Computed values

Formula, Symmetry, Theory, Extinction coefficient κ of the film at a wavelength of 365 nm, Film refractive index at 365 nm
Sn2O3, "P21/c, No. 14", "r²SCAN with the gap of HSE06, with independent particles", 0.19, 2.84